DFT results

With PET-OMat-S (machine-learned potential), we obtain for ZrMo₃V₂N₆ in #156 a single-crystal elastic constant C44 of 234.6 GPa, a Poisson's ratio from the Hill-averaged bulk and shear moduli of 0.230, a longitudinal wave speed cL in a polycrystal of 8.527 km/s, an isotropic aggregate VS of 5.053 km/s and a ΘD (elastic) of 773.8 K.